Calculated properties

Compound  Symmetry  System  Theory  Remark  Result
LiSr₄Si₄N₈F(100) slab  P4nc  -  DFT-r2SCAN  may be polar  surface energy 1.63 J/m²
Cd₄BeTe₅  I4̄  sodium replacing beryllium (Na_{Be})  r2SCAN+rVV10, against HSE06's band edges  -  defect's acceptor level, above the valence-band top 0.27 eV; defect's deepest level, from the nearer band edge 0.27 eV
In₂Al₄O₉  P3̄c1  interstitial carbon (Cᵢ)  DFT-r2SCAN  with the framework broken  binding energy of one added C atom -6.78 eV
Y₃Ga₅  Pnma  -  r2SCAN+rVV10  -  elongation of the equilibrium shape 1.02; flatness of the equilibrium shape 1.05; share of the equilibrium shape on its main form of face 16 %; mean surface energy of the equilibrium shape 1.438 J/m²; formation energy of a 5 nm particle -0.527 eV per atom; sphericity of the equilibrium shape 0.97
Y₄Te₂Se  R3̄m  -  DFT-r2SCAN  the magnetic order is undecided  largest atomic moment 0.26 μB; magnetisation 0.00 T; size of the spin polarisation at Fermi level 0.00 %; lead of parallel spins over the best other order -3 meV per magnetic atom
Ta₂FeAl₃  P6₃/mmc  -  DFT-r2SCAN  -  elongation of the equilibrium shape 1.16; flatness of the equilibrium shape 1; share of the equilibrium shape on its main form of face 28 %; mean surface energy of the equilibrium shape 2.331 J/m²; formation energy of a 5 nm particle -0.104 eV per atom; sphericity of the equilibrium shape 0.97
AgHg₂GaS₄  I4̄2m  -  an optimally tuned hybrid with spin-orbit coupling  -  calculated band gap 1.34 eV
HgBeTe2  I-42d  (110) surface  r2SCAN+rVV10  -  semilocal electron affinity 3.79 eV; semilocal ionisation energy 5.25 eV
Ba2Pb(AsO4)2  R-3m  -  DFT-PBEsol  -  density 6.42 g/cm³; energy above competing phases 9 meV/atom
Bi₂GeO₅  Cmc2₁  -  r2SCAN+D4  -  density 8.20 g/cm³; energy above competing phases 3 meV/atom
D019 Ti₃In(0001) slab  P6₃/mmc  -  DFT-r2SCAN  -  work function 4.28 eV
AgCd2AlTe4  I-42m  -  r2SCAN+rVV10  -  shear modulus 15 GPa; Young's modulus 41 GPa